In6GaN7 (R3), +1.2% uniaxial strain along [1-100] by HSE -> calculated smallest direct gap 0.687 eV
AuRbSe (Cmcm), biaxial ε∥ = +2%, (001) plane by HSE -> calculated smallest direct gap 2.961 eV
CO2 (carbon dioxide) (P42/mnm), under 1 GPa pressure by GW (G0W0@r²SCAN) -> calculated smallest direct gap 11.27 eV
ZnAl2SnN4 (Pm), +2% biaxial strain in the (001) plane by GLLB-SC -> calculated smallest direct gap 1.861 eV
Ag3PSe4 (Pmn21), +1.6% biaxial strain in the (100) plane, other dimensions held by GGA-PBEsol -> calculated smallest direct gap 0.415 eV
high-pressure clinoenstatite (MgSiO3) (C2/c), +2% biaxial strain in the (100) plane by LDA -> calculated smallest direct gap 4.752 eV; vs experimental value: unstrained MgSiO3 (enstatite, Pbca): band gap = 8.8 eV (300 K, normal-incidence specular reflectance)
scheelite-type zirconium germanate by r²SCANh -> calculated smallest direct gap 5.703 eV
Li2SnF6 (lithium hexafluorostannate) (R3) by PBEsol+D3 -> calculated smallest direct gap 4.935 eV